Computed values

low-density amorphous InGaZnO$_4$ (5.24 g/cm³), O atom (bonded to 2 Ga and 1 Zn; 2.37 Å from the defect) at interstitial H (charge -1; as a hydroxyl; nearest metals In at 2.6 Å, Zn at 2.6 Å, Ga at 3.0 Å, Ga at 3.0 Å and Ga at 3.1 Å) by HSE06 on r2SCAN geometries (remark: such values missed their lab check; a learned potential made the glass; metals trap two of the electrons, and in HSE06 such forms are almost never as stable as charge +1) -> ¹⁷O quadrupolar coupling constant C_Q -3.37 MHz